Calculated properties

Crystal	Symmetry	Case	Functional	Remark	Highest phonon wavenumber at q = 0 (without LO–TO splitting) [cm^-1]
LiAlSe2	R-3m	-	PBE+D3(BJ)	without LO-TO splitting	414
CdZnTe2	P3m1	+3% biaxial strain in the (0001) plane	r²SCAN	without LO-TO splitting	168
ZrTaNb2N4	Pmm2, orthorhombic	-	SevenNet-l3i5 (machine-learned potential)	without LO-TO splitting	790
CaH2O2	-	2D sheet	r²SCAN	without LO-TO splitting	3878